First-principles data

R3m-phase InGaZnO4 doped on the Zn site at Ta/(Ta + Zn) = 11.1 at.% (1.4×10²¹ Ta atoms/cm³), periodically doped crystal, Ga and Zn segregated by layer, neutral dopants in a C_s configuration, cell held at the pristine r2SCAN size and shape, no spin-orbit interaction by LAK on r²SCAN geometries (remark: not checked against measurements; another form is close in energy, and other methods may prefer it) => total spin moment per impurity 1.07 μB, μ(Ta) 0.72 μB, magnetic moment on the nearest neighbors of Ta 0.02 μB
4H-SiC (P63mc) with Be on 6.25% of the Si sites (3.0×10²¹ cm⁻³), periodic array of neutral dopants, site beside 4 C (hexagonal), at the undoped r2SCAN lattice, site symmetry 3m, no spin-orbit coupling by LAK on r²SCAN geometries (remark: not checked against measurements; another form is close in energy, and other methods may prefer it; its carriers are neither clearly free nor bound) => total spin moment per impurity 0.42 μB, μ(Be) 0.03 μB, magnetic moment on the nearest neighbors of Be 0.22 μB
GaN (P63mc) with Pb on 2.78% of the Ga sites (1.2×10²¹ cm⁻³), periodic array of neutral dopants, at the undoped r2SCAN lattice, no spin-orbit coupling by TASK on r²SCAN geometries (remark: not checked against measurements) => total spin moment per impurity 1 μB, μ(Pb) 0.23 μB, magnetic moment on the nearest neighbors of Pb 0.64 μB
vanadium-doped germanium (Fd-3m) with a substitutional dopant concentration of 3.4×10²⁰ cm⁻³ (0.781 at.%), periodic charge-neutral doping, pristine r2SCAN lattice constants, SOC not included, using the L-valley conduction band edge by LAK on r²SCAN geometries (remark: not checked against measurements) => total spin moment per impurity 2.21 μB, μ(V) 2.02 μB, magnetic moment on the nearest neighbors of V -0.18 μB
4H-SiC (P63mc) with Mn on 2.78% of the Si sites (1.3×10²¹ cm⁻³), periodic array of neutral dopants, site beside 4 C (quasi-cubic), at the undoped r2SCAN lattice, site symmetry 3m, no spin-orbit coupling by TASK on r²SCAN geometries (remark: not checked against measurements; another form is close in energy, and other methods may prefer it) => total spin moment per impurity 3 μB, μ(Mn) 3.27 μB, magnetic moment on the nearest neighbors of Mn -0.42 μB
InAlP2 (P-4m2) with Sn on 12.5% of the In sites (1.4×10²¹ cm⁻³), ordered alloy, periodic array of neutral dopants, at the undoped r2SCAN lattice, no spin-orbit coupling by DFT (r2SCAN) (remark: not checked against measurements; the moment in the relaxation may come from a coarse k-mesh) => total spin moment per impurity 0.10 μB
S-site-doped 2H-MoS2 (P63/mmc) with an atomic ratio Cl/(S + Cl) of 1.56% (5.8×10²⁰ cm⁻³), layered bulk, q = 0 dopants in a periodic supercell, cell fixed at the host r2SCAN+rVV10 lattice, dopant site m, spin-orbit coupling not included by LAK on r²SCAN+rVV10 geometries (remark: not checked against measurements; another form is close in energy, and other methods may prefer it) => total spin moment per impurity 1 μB, μ(Cl) 0.07 μB, magnetic moment on the nearest neighbors of Cl 0.96 μB
2H-phase MoSe2 (P63/mmc) with 6.25% substitution of Cl for Se (dopant density 2.0×10²¹ cm⁻³), bulk layered, fixed cell of the undoped crystal (r2SCAN+rVV10), periodic neutral dopants, 3m site, SOC excluded by r²SCAN on r²SCAN+rVV10 geometries (remark: not checked against measurements; another form is close in energy, and other methods may prefer it) => total spin moment per impurity 0.90 μB, μ(Cl) 0.04 μB, magnetic moment on the nearest neighbors of Cl 0.97 μB
Mn-doped GaAs (F-43m, 6.9×10²⁰ cm⁻³, 3.12% of Ga sites substituted), periodic doping, neutral charge state, lattice vectors held at pristine r2SCAN values, -43m symmetry at the dopant, SOC off by LAK on r²SCAN geometries (remark: not checked against measurements) => total spin moment per impurity 4 μB, μ(Mn) 4.08 μB, magnetic moment on the nearest neighbors of Mn -0.21 μB
Pmc21 MgZnO2 doped with 1.3×10^21 cm^-3 W on Mg sites (6.25% substitution), ordered alloy, periodic neutral dopants, undoped r2SCAN lattice parameters, site sym. m, w/o SOC by DFT (r2SCAN) (remark: not checked against measurements; another form is close in energy, and other methods may prefer it) => total spin moment per impurity 2 μB, μ(W) 1.46 μB, magnetic moment on the nearest neighbors of W 0.22 μB